AMSET without the carriers' screening of phonons (r2SCAN's bands fitted to HSE06's, with spin-orbit coupling) run on Lu3Au3Bi2Sb2 (I213), temperature: 600, bands: hse06, carriers: holes, doping: 19 finished: thermoelectric power from AMSET for 10¹⁹ holes/cm³ at 600 K = 404 uV/K, maximum p-type power factor at 600 K from AMSET = 47.2 μW/(cm K²), (S²σ)_max for hole doping along the highest-PF axis (AMSET, T = 600 K) = 47.2 μW/(cm K²), AMSET p-type PF_best/PF_worst at 600 K and the optimal doping for the best axis = 1.0, peak p-type ZT at 600 K with an assumed lattice thermal conductivity = 1.08
r²SCAN run on ScPtCd (Cmcm, no. 63) finished: formation energy from the elements = -0.88 eV atom⁻¹
HSE06 run on wolframite-type scandium tantalate finished: calculated direct gap E_g^dir = 5.83 eV
r²SCAN run on MgAuSb (F-43m, no. 216) finished: r2SCAN resistivity of a square wire of width 8 nm at 300 K = 89.0 μΩ cm
HSE06 run on Tl2Zn3Se4 (P2/c, no. 13) finished: calculated electronic band gap = 1.91 eV
an index that was given by hand run on SrCdZnSb2 (P3m1, no. 156), gap: HSE06, wavelength: 365, period: 100, width: 30, height: 150 (remark: a lower bound, with an index that was given by hand) finished: wire-grid polarizer extinction ratio at 365 nm = 67.6 dB
r2SCAN+rVV10 run on NOF3 (R3m), (13-41) surface finished: specific surface energy = 0.07 J/m2
r²SCAN run on CuBe4 (I-4, no. 82) finished: V/N = 8.5 Å³ per atom